{"formula": "gas-phase reaction HfH4 + H2O → HfH3(OH) + H2", "xc": "CCSD(T)//PBE0-D3(BJ)", "remark": "not checked against measurements; the reactants first form a complex; the barrier from the reactants' complex may be much higher", "activation enthalpy at 298 K (one step, from separated reactants) [kJ/mol]": -53.6}
{"formula": "gas-phase reaction Si3H8 → Si(SiH3)2 + H2", "xc": "CCSD(T)//PBE0-D3(BJ)", "remark": "the same calculation in ωB97M-V missed its lab check; the saddle lies below the separated products", "activation enthalpy at 298 K (one step) [kJ/mol]": 202.0}
{"formula": "gas-phase reaction GaCl2(NEtMe) → GaHCl2 + MeN=CHMe", "xc": "r2SCAN-D4//PBE0-D3(BJ)", "remark": "not checked against measurements", "activation enthalpy at 298 K (one step) [kJ/mol]": 148.2}
{"formula": "the gas-phase reaction AsBr3 + H2O → AsBr2(OH) + HBr", "xc": "CCSD(T)//PBE0-D3(BJ)", "remark": "not checked against measurements; the barrier from the reactants' complex may be much higher", "activation enthalpy at 298 K (one step, from separated reactants) [kJ/mol]": 67.2}
{"formula": "gas-phase reaction Bi(NiPr2)3 → Bi(NHiPr)(NiPr2)2 + propene", "xc": "PBE0-D3(BJ)", "remark": "not checked against measurements", "activation enthalpy at 298 K (one step) [kJ/mol]": 229.0, "activation entropy at 298 K and 1 bar (one step) [J/(mol K)]": 2}
{"formula": "gas-phase protolysis IrCp(CO)2 + HCl → IrCl(CO)2 + CpH", "xc": "r2SCAN-D4//ωB97X-D3(BJ)", "remark": "the same calculation in ωB97M-V missed its lab check on activation energies; a lower saddle may exist", "activation enthalpy at 298 K (from separated reactants, singlet path) [kJ/mol]": 110.9}
{"formula": "gas-phase reaction Al(dmap)(CH3)2 → Al(CH3N(CH3)CH2CH(CH2)O)(CH3) + CH4", "case": "dmap: 1-dimethylamino-2-propoxide", "xc": "optB88-vdW//PBE0-D3(BJ)", "remark": "the same calculation in ωB97M-V missed its lab check on main-group barriers", "activation enthalpy at 298 K (one step) [kJ/mol]": 259.7}
{"formula": "gas-phase reaction Mo(NtBu)2(Me-amd)2 + NH3 → Mo(NtBu)2(NH2)(Me-amd) + HMe-amd", "case": "Me-amd: N,N'-dimethylacetamidinato", "xc": "PBE0-D3(BJ)//ωB97M-V", "remark": "not checked against measurements; the saddle lies below the separated products; the barrier from the reactants' complex may be much higher", "activation enthalpy at 298 K (one step, from separated reactants) [kJ/mol]": 14.4}
{"formula": "the gas-phase reaction SiH2(NHtBu)2 → Si(NHtBu)2 + H2", "xc": "r2SCAN-D4//PBE0-D3(BJ)", "remark": "the same calculation in ωB97M-V missed its lab check", "activation enthalpy at 298 K (one step) [kJ/mol]": 275.4}
{"formula": "gas-phase reaction RuCl3 + H2 → RuHCl2 + HCl", "xc": "ωB97M-V//PBE0-D3(BJ)", "remark": "not checked against measurements; unsure, as CCSD(T) disagrees; oxidative addition wasn't searched", "activation enthalpy at 298 K (one step, from separated reactants) [kJ/mol]": 65.6, "Gibbs energy of activation at 298 K and 1 bar (one step, from separated reactants) [kJ/mol]": 100, "Gibbs energy of activation at 500 K and 1 bar (one step, from separated reactants) [kJ/mol]": 124, "Gibbs energy of activation at 700 K and 1 bar (one step, from separated reactants) [kJ/mol]": 148}
{"formula": "gas-phase reaction TaCl4(NHMe) → TaHCl4 + HN=CH2", "xc": "ωB97M-V//PBE0-D3(BJ)", "remark": "not checked against measurements; the saddle lies below the separated products", "activation enthalpy at 298 K (one step) [kJ/mol]": 179.9, "Gibbs energy of activation at 298 K and 1 bar (one step) [kJ/mol]": 185, "Gibbs energy of activation at 500 K and 1 bar (one step) [kJ/mol]": 187, "Gibbs energy of activation at 700 K and 1 bar (one step) [kJ/mol]": 190}
{"formula": "gas-phase reaction Ga(OtBu) → Ga(OH) + Me2C=CH2", "xc": "r2SCAN-D4//PBE0-D3(BJ)", "remark": "not checked against measurements", "activation enthalpy at 298 K (one step) [kJ/mol]": 231.9}